First-principles data

* w-Ga$_{0.75}$Sc$_{0.25}$N:In with In at 12.5% of cation sites, no applied stress, one SQS realization with cell contents Ga$_{30}$Sc$_{12}$In$_{6}$N$_{48}$, uniformly poled (one domain): LDA (remark: not checked against measurements) elastic constant C$_{11}$ 285 GPa, elastic constant C$_{12}$ 142 GPa, elastic constant C$_{13}$ 123 GPa, elastic constant C$_{33}$ 253 GPa, elastic constant C$_{44}$ 73 GPa
* wurtzite Al$_{0.75}$Sc$_{0.25}$N:Zn (12.5% of cation sites) with compensating N vacancies (4.17% of N sites), no applied stress, one SQS realization with cell contents Al$_{30}$Sc$_{12}$Zn$_{6}$N$_{46}$, uniformly poled (one domain): PBEsol (remark: not checked against measurements) elastic constant C$_{11}$ 257 GPa, elastic constant C$_{12}$ 129 GPa, elastic constant C$_{13}$ 110 GPa, elastic constant C$_{33}$ 174 GPa, elastic constant C$_{44}$ 84 GPa
* polar orthorhombic (Pca21) HfO2 with In on 6.25% of the cation sites and compensating vacancies on 1.56% of the O sites, (001) film at +2% biaxial strain, one quasi-random Hf30In2O63 cell, single domain, axis 1 the long one and 3 along the polarization as counted from fluorite: LDA (remark: not checked against measurements) elastic constant C$_{11}$ 318 GPa, elastic constant C$_{22}$ 380 GPa, elastic constant C$_{33}$ 366 GPa, elastic constant C$_{23}$ 121 GPa, elastic constant C$_{13}$ 102 GPa, elastic constant C$_{12}$ 111 GPa
* Mg/Ti co-substituted wurtzite Al$_{0.67}$Sc$_{0.33}$N with cation-site fractions of 2.08% Mg and 2.08% Ti, no applied stress, one SQS realization with cell contents Al$_{30}$Sc$_{16}$TiMgN$_{48}$, uniformly poled (one domain): r2SCAN (remark: not checked against measurements) elastic constant C$_{11}$ 306 GPa, elastic constant C$_{12}$ 147 GPa, elastic constant C$_{13}$ 131 GPa, elastic constant C$_{33}$ 202 GPa, elastic constant C$_{44}$ 102 GPa
* polar o-ZrO$_{2}$ with 6.25% of the cations replaced by Lu and 1.56% of the O sites left vacant as compensation, biaxially strained (0%) (111) film, one Zr$_{30}$Lu$_{2}$O$_{63}$ special quasi-random supercell, monodomain state, direction 1 the long axis and direction 3 the polar axis, with P measured from fluorite: PBEsol (remark: not checked against measurements) elastic constant C$_{11}$ 351 GPa, elastic constant C$_{22}$ 365 GPa, elastic constant C$_{33}$ 363 GPa, elastic constant C$_{23}$ 126 GPa, elastic constant C$_{13}$ 114 GPa, elastic constant C$_{12}$ 145 GPa
* titanium-doped ZrO$_{2}$ in the polar Pca2_1 phase, Ti on 12.5% of cation sites, cell and ions relaxed to zero stress, single Zr$_{28}$Ti$_{4}$O$_{64}$ SQS cell, single-domain state, 1 along the long axis, 3 along P measured from the fluorite phase: r2SCAN+rVV10 (remark: not checked against measurements) elastic constant C$_{11}$ 249 GPa, elastic constant C$_{22}$ 353 GPa, elastic constant C$_{33}$ 346 GPa, elastic constant C$_{23}$ 96 GPa, elastic constant C$_{13}$ 44 GPa, elastic constant C$_{12}$ 79 GPa
* w-Al$_{0.75}$Sc$_{0.25}$N:Y with Y at 8.33% of cation sites, (0001) monodomain film, in-plane biaxial strain +1%, a single quasi-random Al$_{32}$Sc$_{12}$Y$_{4}$N$_{48}$ configuration: LDA (remark: not checked against measurements) elastic constant C$_{11}$ 284 GPa, elastic constant C$_{12}$ 150 GPa, elastic constant C$_{13}$ 134 GPa, elastic constant C$_{33}$ 189 GPa, elastic constant C$_{44}$ 102 GPa
* w-Al$_{0.67}$Sc$_{0.33}$N:Ga with Ga at 50% of cation sites, no applied stress, one SQS realization with cell contents Ga$_{24}$Sc$_{16}$Al$_{8}$N$_{48}$, uniformly poled (one domain): r2SCAN (remark: not checked against measurements) elastic constant C$_{11}$ 291 GPa, elastic constant C$_{12}$ 140 GPa, elastic constant C$_{13}$ 123 GPa, elastic constant C$_{33}$ 234 GPa, elastic constant C$_{44}$ 83 GPa
* polar orthorhombic (Pca21) HfO2 with N on 1.56% of the anion sites and F on 1.56% of the anion sites, fully relaxed Hf$_{32}$O$_{62}$NF supercell, single-domain, x_1 along the long axis and x_3 along P, with P referenced to fluorite: r2SCAN+rVV10 (remark: not checked against measurements) elastic constant C$_{11}$ 413 GPa, elastic constant C$_{22}$ 418 GPa, elastic constant C$_{33}$ 412 GPa, elastic constant C$_{23}$ 136 GPa, elastic constant C$_{13}$ 120 GPa, elastic constant C$_{12}$ 158 GPa
* hexagonal wurtzite Al$_{0.67}$Sc$_{0.33}$N with a cation-site Zn fraction of 2.08% and an anion-site O fraction of 2.08%, no applied stress, one SQS realization with cell contents Al$_{31}$Sc$_{16}$ZnN$_{47}$O, uniformly poled (one domain): r2SCAN (remark: not checked against measurements) elastic constant C$_{11}$ 308 GPa, elastic constant C$_{12}$ 149 GPa, elastic constant C$_{13}$ 131 GPa, elastic constant C$_{33}$ 201 GPa, elastic constant C$_{44}$ 100 GPa
* polar o-HfO$_{2}$ with 6.25% of the cations replaced by La and 1.56% of the O sites left vacant as compensation, biaxially strained (-2%) (001) film, one Hf$_{30}$La$_{2}$O$_{63}$ special quasi-random supercell, monodomain state, direction 1 the long axis and direction 3 the polar axis, with P measured from fluorite: PBEsol (remark: not checked against measurements) elastic constant C$_{11}$ 412 GPa, elastic constant C$_{22}$ 364 GPa, elastic constant C$_{33}$ 395 GPa, elastic constant C$_{23}$ 142 GPa, elastic constant C$_{13}$ 138 GPa, elastic constant C$_{12}$ 178 GPa
* Be/Ti co-substituted wurtzite AlN with cation-site fractions of 8.33% Be and 8.33% Ti, no applied stress, one SQS realization with cell contents Al$_{40}$Be$_{4}$Ti$_{4}$N$_{48}$, uniformly poled (one domain): HSE06 (remark: not checked against measurements) elastic constant C$_{11}$ 382 GPa, elastic constant C$_{12}$ 142 GPa, elastic constant C$_{13}$ 119 GPa, elastic constant C$_{33}$ 328 GPa, elastic constant C$_{44}$ 116 GPa
* Zn/Si co-substituted wurtzite AlN with cation-site fractions of 16.7% Zn and 16.7% Si, (0001) monodomain film, in-plane biaxial strain +1%, a single quasi-random Al$_{32}$Zn$_{8}$Si$_{8}$N$_{48}$ configuration: PBEsol (remark: not checked against measurements) elastic constant C$_{11}$ 343 GPa, elastic constant C$_{12}$ 119 GPa, elastic constant C$_{13}$ 103 GPa, elastic constant C$_{33}$ 337 GPa, elastic constant C$_{44}$ 103 GPa
* wurtzite AlN with Zn on 8.33% of the cation sites and V on 4.17% of the cation sites, stress-free, one quasi-random Al42Zn4V2N48 cell, single domain: LDA (remark: not checked against measurements) elastic constant C$_{11}$ 372 GPa, elastic constant C$_{12}$ 143 GPa, elastic constant C$_{13}$ 116 GPa, elastic constant C$_{33}$ 348 GPa, elastic constant C$_{44}$ 105 GPa
* polar o-ZrO$_{2}$ with 12.5% of the cations replaced by Cr and 3.12% of the O sites left vacant as compensation, cell and ions relaxed to zero stress, single Zr$_{28}$Cr$_{4}$O$_{62}$ SQS cell, single-domain state, 1 along the long axis, 3 along P measured from the fluorite phase: LDA (remark: not checked against measurements) elastic constant C$_{11}$ 359 GPa, elastic constant C$_{22}$ 371 GPa, elastic constant C$_{33}$ 374 GPa, elastic constant C$_{23}$ 141 GPa, elastic constant C$_{13}$ 129 GPa, elastic constant C$_{12}$ 159 GPa
* polar orthorhombic (space group No. 29) ZrO$_{2}$ with Sn on 3.12% of cation sites and uncompensated V_O on 1.56% of the O sublattice, cell and ions relaxed to zero stress, single Zr$_{31}$SnO$_{63}$ SQS cell, single-domain state, 1 along the long axis, 3 along P measured from the fluorite phase: PBEsol (remark: not checked against measurements) elastic constant C$_{11}$ 347 GPa, elastic constant C$_{22}$ 350 GPa, elastic constant C$_{33}$ 347 GPa, elastic constant C$_{23}$ 117 GPa, elastic constant C$_{13}$ 103 GPa, elastic constant C$_{12}$ 133 GPa
* polar orthorhombic (Pca21) ZrO2 with Sn on 25% of the cation sites, stress-free, one quasi-random Zr24Sn8O64 cell, single domain, axis 1 the long one and 3 along the polarization as counted from fluorite: LDA (remark: not checked against measurements) elastic constant C$_{11}$ 265 GPa, elastic constant C$_{22}$ 366 GPa, elastic constant C$_{33}$ 346 GPa, elastic constant C$_{23}$ 112 GPa, elastic constant C$_{13}$ 57 GPa, elastic constant C$_{12}$ 108 GPa
* tellurium-doped Hf$_{0.5}$Zr$_{0.5}$O$_{2}$ in the polar Pca2_1 phase, Te on 3.12% of cation sites, cell and ions relaxed to zero stress, single Zr$_{16}$Hf$_{15}$TeO$_{64}$ SQS cell, single-domain state, 1 along the long axis, 3 along P measured from the fluorite phase: PBEsol (remark: not checked against measurements) elastic constant C$_{11}$ 371 GPa, elastic constant C$_{22}$ 378 GPa, elastic constant C$_{33}$ 368 GPa, elastic constant C$_{23}$ 127 GPa, elastic constant C$_{13}$ 115 GPa, elastic constant C$_{12}$ 149 GPa
* polar orthorhombic (Pca21) ZrO2 with Ba on 3.12% of the cation sites and compensating vacancies on 1.56% of the O sites, (001) film at -2% biaxial strain, one quasi-random Zr31BaO63 cell, single domain, axis 1 the long one and 3 along the polarization as counted from fluorite: PBEsol (remark: not checked against measurements) elastic constant C$_{11}$ 404 GPa, elastic constant C$_{22}$ 341 GPa, elastic constant C$_{33}$ 365 GPa, elastic constant C$_{23}$ 130 GPa, elastic constant C$_{13}$ 128 GPa, elastic constant C$_{12}$ 177 GPa
* w-GaN:La with La at 16.7% of cation sites, (0001) monodomain film, in-plane biaxial strain -3%, a single quasi-random Ga$_{40}$La$_{8}$N$_{48}$ configuration: LDA (remark: not checked against measurements) elastic constant C$_{11}$ 285 GPa, elastic constant C$_{12}$ 163 GPa, elastic constant C$_{13}$ 124 GPa, elastic constant C$_{33}$ 325 GPa, elastic constant C$_{44}$ 56 GPa
* Ge-substituted wurtzite AlN (cation-site fraction 6.25%) with compensating cation vacancies (cation-site fraction 2.08%), no applied stress, one SQS realization with cell contents Al$_{44}$Ge$_{3}$N$_{48}$, uniformly poled (one domain): PBEsol (remark: not checked against measurements) elastic constant C$_{11}$ 359 GPa, elastic constant C$_{12}$ 129 GPa, elastic constant C$_{13}$ 103 GPa, elastic constant C$_{33}$ 337 GPa, elastic constant C$_{44}$ 106 GPa
* Ca/Si co-substituted wurtzite GaN with cation-site fractions of 16.7% Ca and 16.7% Si, (0001) monodomain film, in-plane biaxial strain -2%, a single quasi-random Ga$_{32}$Ca$_{8}$Si$_{8}$N$_{48}$ configuration: PBEsol (remark: not checked against measurements) elastic constant C$_{11}$ 290 GPa, elastic constant C$_{12}$ 138 GPa, elastic constant C$_{13}$ 101 GPa, elastic constant C$_{33}$ 301 GPa, elastic constant C$_{44}$ 65 GPa
* polar o-HfO$_{2}$ with 12.5% of the cations replaced by Sc and 3.12% of the O sites left vacant as compensation, biaxially strained (-2%) (001) film, one Hf$_{28}$Sc$_{4}$O$_{62}$ special quasi-random supercell, monodomain state, direction 1 the long axis and direction 3 the polar axis, with P measured from fluorite: LDA (remark: not checked against measurements) elastic constant C$_{11}$ 445 GPa, elastic constant C$_{22}$ 417 GPa, elastic constant C$_{33}$ 432 GPa, elastic constant C$_{23}$ 161 GPa, elastic constant C$_{13}$ 150 GPa, elastic constant C$_{12}$ 207 GPa
* polar orthorhombic (Pca21) ZrO2 with Sr on 3.12% of the cation sites and compensating vacancies on 1.56% of the O sites, (111) film at -1% biaxial strain, one quasi-random Zr31SrO63 cell, single domain, axis 1 the long one and 3 along the polarization as counted from fluorite: r2SCAN+rVV10 (remark: not checked against measurements) elastic constant C$_{11}$ 382 GPa, elastic constant C$_{22}$ 365 GPa, elastic constant C$_{33}$ 356 GPa, elastic constant C$_{23}$ 120 GPa, elastic constant C$_{13}$ 118 GPa, elastic constant C$_{12}$ 152 GPa